{"compound": "ordered Hg0.375Zn0.625Se", "space_group": "Pm", "method": "DFT-PBE", "V/N [Å³/atom]": 26.2}